formula, symmetry, system, functional, remark, result, measured
(110)-oriented CuRuSc2 surface, P4/mmm, -, r2SCAN+rVV10, -, surface energy 1.9 J/m², -
Nb4O9Sr2Ta, P4/mmm, -, r2SCAN meta-GGA, -, elongation of the equilibrium shape 1; flatness of the equilibrium shape 1.115; share of the equilibrium shape on its main form of face 37 %; mean surface energy of the equilibrium shape 1.38 J/m²; formation energy of a 5 nm particle -2.668 eV per atom; sphericity of the equilibrium shape 0.89, -
(010)-oriented ClMoO4Sm surface, C2/m, -, r2SCAN+rVV10, 4f levels left out, semilocal ionisation energy 7.31 eV; semilocal electron affinity 4.25 eV, -
AlGaMgO4, P4122, -, a fit to the RPA's screening (on r2SCAN's bands), -, inverse range of the screening 1.46 Å⁻¹, -
GeLi2MgTe4, I-4, -, HSE06 hybrid DFT, -, theoretical band gap 1.9 eV, -
AuSi, Cmcm, -, r2SCAN meta-GGA, -, formation energy 0.0 eV per atom, -
L10 IrNb, -, -, r2SCAN+rVV10, -, density 15.07 g/cm³; energy above competing phases -3 meV/atom; cohesive energy 7.77 eV/atom; states at Fermi level 0.74 per eV per atom, density 15.2 g/cm³ (L1_0)
HgCd4S5, R3m, (11-20) surface, r2SCAN+rVV10, -, surface energy 0.5 J/m², -
Li2PO2N, Cmc21, -, r2SCAN+rVV10, -, bulk modulus 98 GPa, -
AsIn4P3, Amm2, "gap: HSE06, wavelength: 589, thickness: 500", r2SCAN meta-GGA, -, theoretical Kane energy of the transition across the least direct gap 8.55 eV, -
CO5Ti4, C2/m, -, r2SCAN meta-GGA, -, density 4.34 g/cm³; energy above competing phases 51 meV/atom; cohesive energy 6.80 eV/atom; states at Fermi level 0.38 per eV per atom, -
BaBi2F8, C2/m, neutral Bi monovacancy, r2SCAN+rVV10, -, change of the net moment by a vacancy 0.00 μB, -
Ti2CuSi4, Cmcm, -, r2SCAN meta-GGA, -, formation energy -0.5 eV per atom, -
TlPrTe4, P4/nbm, -, r2SCANh, 4f levels left out, theoretical least direct gap 1.79 eV; theoretical band gap with spin-orbit coupling 0.73 eV, -
(11-22)-oriented NiAs-type FeSb surface, -, -, r2SCAN meta-GGA, -, work function 4.5 eV, -
CdMg2S2Se, Cmc21, Al interstitial, "r2SCAN+rVV10, against HSE06's band edges", -, "defect's donor level, below the conduction-band bottom 0.41 eV; defect's acceptor level, above the valence-band top 3.03 eV; defect's deepest level, from the nearer band edge 1.63 eV", -